monoclinic Ba2MnO6H6 [P21/c] was studied in r²SCAN+U, where its rms displacement at 298 K (O, a) equals 0.129 Å, its rms displacement at 298 K (O, b) equals 0.125 Å, its rms displacement at 298 K (O, c) equals 0.124 Å, its rms displacement at 298 K (H, a) equals 0.175 Å, its rms displacement at 298 K (H, b) equals 0.187 Å and its rms displacement at 298 K (H, c) equals 0.168 Å.
AlH3 [Pnnm] was studied in r2SCAN, where its highest phonon frequency equals 2148 cm-1, its highest longitudinal phonon frequency at gamma equals 2148 cm-1, its mean phonon frequency equals 921 cm-1, its Debye temperature of the mean phonon frequency equals 1766 K, its widest phonon gap equals 153 cm-1 and its zero point energy equals 171.2 meV/atom.
monoclinic ScBaBSe4 [P21/m] was studied in HSE06, where its electronic permittivity equals 6.48, its refractive index equals 2.55, its birefringence equals 0.175, its reflectance below the gap equals 0.190 and its electronic polarisability equals 26.2 Å³ per formula unit.
Sr2DySbO6 [P21/c] was studied in r2SCAN, where its electronic permittivity equals 3.72, its ionic permittivity equals 13.0, its refractive index equals 1.93, its birefringence equals 0.009, its reflectance below the gap equals 0.101 and its electronic polarisability equals 16.0 Å³ per formula unit.